{"compound": "copper(II) pyroarsenate", "space_group": "No. 12", "method": "r2SCAN", "formation energy from the elements [eV atom⁻¹]": -1.1}
{"compound": "Sc2Ru3Sn", "space_group": "No. 65", "method": "r2SCAN", "modulus of elasticity in shear [GPa]": 78.7, "elastic modulus [GPa]": 205, "Poisson's ratio": 0.30, "crystal density [g cm⁻³]": 8.71, "B [GPa]": 170, "universal elastic anisotropy index": 0.10}